DFT results

We ran PBEsol on HSE06 geometries on the model's 3 O atoms bonded to one Ga, one Hf and one Zn in the amorphous InGa3Zn2O8 in a stack of amorphous HfO₂/amorphous InGa₃Zn₂O₈ heterostructure (remark: atoms' shifts narrowly missed their lab check; one small model of the interface) and found that its ⟨ΔE_B⟩ of O 1s (initial state, zero at the mean line inside the amorphous InGa₃Zn₂O₈) is -0.51 eV, its minimum initial-state ΔBE(O 1s) vs. mean line in the a-InGa₃Zn₂O₈ interior is -0.66 eV and its maximum initial-state O 1s binding energy minus the corresponding average inside the amorphous InGa₃Zn₂O₈ is -0.38 eV.
We ran r2SCAN on a Ga atom (with a share of the trapped electrons; neighbours O at 1.85, 1.88 and 2.02 Å; nearest metal In at 2.88 Å; 1.4 Å from the defect) at an O vacancy (charge 0; the missing O was bonded to 2 In and 1 Ga; nearest metals Ga at 1.4 Å, In at 1.7 Å, In at 2.3 Å, Ga at 3.3 Å and Zn at 3.8 Å) in low-density a-InGaZnO₄ model with ρ = 4.75 g·cm⁻³ (remark: not checked against measurements; a learned potential made the glass; with the core hole its sign may differ) and found that its Ga 1s BE shift (initial state only) vs. mean Ga BE of the defect-free film is 0.37 eV and its Ga 1s binding energy shift in the initial-state approximation, relative to the same atom without the defect is 0.55 eV.
When the reaction Si-O + H2O → Si-OH + H-O of one molecule with one Si-O bond in glassy Si₄O₅N₂ (single typical site: bond length 1.61 Å, Si under attack with 3 O and 1 N neighbors, departing O with 2 Si neighbors and a bond angle of 149°) is calculated with r²SCAN on r²SCAN+rVV10 geometries (remark: the same calculation in r2SCAN+rVV10 missed its lab check on reaction energies; a learned potential made the glass; other bonds change too), the reaction energy relative to the gas-phase molecule and the pristine glass (negative = exothermic) is 1.29 eV.
When the gas-phase dissociative ionization e⁻ + GeHMe2Cl → GeHMeCl + CH3⁺ + 2 e⁻ is calculated with PBE0-D3(BJ)//ωB97X-D3(BJ) (remark: not checked against measurements), the 0 K thermochemical threshold energy is 13.30 eV.
When Mn at the symmetric tilt GB in hcp Ru with boundary plane (11-22) and tilt axis [1-100] (dopant on Ru site, 1.06 dopant atoms/nm²) is calculated with LDA, the Mn dopant magnetic moment is 2.03 μ_B.
We ran r²SCAN (VASP) on bismuth replacing phosphorus at the intrinsic stacking fault on the (111) plane in InP (F-43m, No. 216) (charge state 0) (remark: not checked against measurements) and found that its ΔE_seg (site adjacent to the fault plane, nearest position, negative = segregation favored) is -0.007 eV, its segregation energy at the lowest-energy site near the fault (negative = bound) is -0.008 eV and its change in the fault energy per 1% of sites (of the P sites, estimated for a dilute random solution) is 0.3 mJ/m².
We ran HSE06 (relaxed in HSE06) + transition-state theory with r²SCAN prefactors on oxygen vacancy in 2:1:1 amorphous In-Ga-Zn oxide (In:Ga:Zn cation ratio) (171-atom cell, configuration 3) (remark: a learned potential made the glass; not checked against measurements; the highest saddle's energy is only estimated) and found that its log₁₀ D_q (cm² s⁻¹), q = +2, at 100 °C is -17.7, its log₁₀ D_q (cm² s⁻¹), q = +2, at 200 °C is -14.0, its log₁₀ D_q (cm² s⁻¹), q = +2, at 300 °C is -11.6 and its log₁₀ D_q (cm² s⁻¹), q = +2, at 400 °C is -9.9.
When the reaction [C4H12NSi]* + Hf(NMe2)4 → NMe2* + [C4H12NSi]Hf(NMe2)3* (Hf(NMe2)4 = tetrakis(dimethylamido)hafnium) at a full inhibitor layer of (dimethylamino)trimethylsilane (bound by SiMe3(NMe2) → SiC4H12N* + CH3*; 0.9 per nm²) on bare noncrystalline Al₂O₃ (supercell area 1.11 nm², p_gas = 10 Pa) is calculated with transition-state theory on ωB97M-V//r²SCAN+rVV10 (remark: not checked against measurements; a higher saddle may lie on the way; an unconfirmed saddle; one patch of a glass that a learned potential made; with estimated vibrations), the activation energy of the reaction from the adsorbed state, from the local Arrhenius slope at 250 °C is 1.11 eV, the log10 k_fwd (k_fwd in s⁻¹, adsorbed reactant) at 250 °C is 0.0, the lg(k_rev/s⁻¹), T = 250 °C is 1.4 and the log10 of the site-normalised forward rate (s⁻¹) at 250 °C, reverse step neglected is -4.1.
We ran r²SCAN+rVV10 on a shorted capacitor of polar (Pca21) Hf0.5Zr0.5O2 (111) between Rh(111) electrodes (6 cation planes thick, ordered alloy, fcc Rh strained to fit the film, abrupt single-domain model, polarization counted from cubic fluorite, polarized from bottom to top, with one O vacancy just above cation plane 1 from the bottom (by its place in the cubic fluorite), on a site that is fourfold in the bulk, one per 45 Å², neutral cell) (remark: not checked against measurements) and found that its distance from the vacancy to the nearest Zr atom after relaxation is 2.19 Å, its distance from the vacancy to the nearest O atom after relaxation is 1.96 Å and its distance from the vacancy to the nearest Hf atom after relaxation is 2.33 Å.
We ran ωB97M-V//ωB97X-D3(BJ) on gaseous RhCp(py) (name: (cyclopentadienyl)(pyridine)rhodium) and found that its energy change of the cation on relaxation from the neutral geometry (with rearrangement) is -1.07 eV.
When the (V(Ga)–Mn(Ga)) defect complex in wurtzite GaN (P6₃mc, No. 186) (spin state with total moment 5 μB for defect charge 0 and 4 μB for defect charge -1) is calculated with HSE06 (remark: the spin is unsure; such values missed their lab check), the E_rel (q = 0, from the q = -1 geometry) is 0.50 eV, the Huang–Rhys factor S for relaxation in charge state 0 from the geometry of charge state -1 is 12, the effective vibrational energy ħΩ of the charge 0 state along the 0/-1 configuration coordinate is 35 meV, the E_rel (q = -1, from the q = 0 geometry) is 0.57 eV, the Huang–Rhys factor S for relaxation in charge state -1 from the geometry of charge state 0 is 13 and the effective vibrational energy ħΩ of the charge -1 state along the 0/-1 configuration coordinate is 37 meV.
When the reaction EtOH → C2H5O* + H* (by C-H scission; EtOH = ethanol) on clean (0001) surface of cobalt (supercell area 0.84 nm², p_gas = 10 Pa) is calculated with transition-state theory on r²SCAN+rVV10 (remark: this method missed its lab check on sticking probabilities), the log10 A (s⁻¹), reaction from the adsorbed state, 250 °C is 11.8 and the log10 k_fwd (k_fwd in s⁻¹, adsorbed reactant) at 250 °C is 4.4.